Simulation summary

crystal, case, theory, remark, result
gaseous BCl3(AsH3)⁺, "doublet, in loosely held pieces, cation of: (arsine)trichloroboron", ωB97X-D3(BJ), DFT may falsely share the charge between the ion's pieces, ZPE 0.869 eV; lowest harmonic frequency 31 cm⁻¹; highest harmonic vibrational frequency 2405 cm⁻¹
gaseous SiH2Me2, name: dimethylsilane, ωB97X-D3(BJ), -, ZPE 2.469 eV
gaseous Hf(OEt), name: ethoxohafnium, ωB97X-D3(BJ), -, ZPE 1.910 eV
gaseous Fe(CO)5⁺, "doublet, cation of: pentacarbonyliron", ωB97X-D3(BJ), -, ZPE 1.140 eV
gaseous Au(C2H4)⁻, "singlet, in loosely held pieces, anion of: (ethylene)gold", ωB97X-D3(BJ), -, ZPE 1.396 eV; lowest harmonic frequency 46 cm⁻¹; highest harmonic vibrational frequency 3229 cm⁻¹
gaseous TeCl(NMe2)⁻, "doublet, anion of: chloro(dimethylamido)tellurium", ωB97X-D3(BJ), -, ZPE 2.224 eV
gaseous ZnH(NH2), name: amidohydridozinc, ωB97X-D3(BJ), -, ZPE 0.834 eV; lowest harmonic frequency 268 cm⁻¹; highest harmonic vibrational frequency 3688 cm⁻¹
gaseous InMe2(NEtMe)⁺, "doublet, cation of: (ethylmethylamido)dimethylindium", ωB97X-D3(BJ), -, ZPE 4.917 eV
gaseous HfCl2(OEt)⁻, "singlet, anion of: dichloro(ethoxo)hafnium", ωB97X-D3(BJ), -, ZPE 1.946 eV
gaseous RhF2(NH2)⁻, "doublet, anion of: amidodifluororhodium", ωB97X-D3(BJ), -, ZPE 0.780 eV; lowest harmonic frequency 121 cm⁻¹; highest harmonic vibrational frequency 3540 cm⁻¹
gaseous Si(iPr)Cl3⁺, "doublet, cation of: trichloro(isopropyl)silane", ωB97X-D3(BJ), -, ZPE 2.660 eV
gaseous Ru(allyl)Cl(CO)2⁺, "doublet, cation of: (allyl)dicarbonylchlororuthenium", ωB97X-D3(BJ), -, ZPE 2.456 eV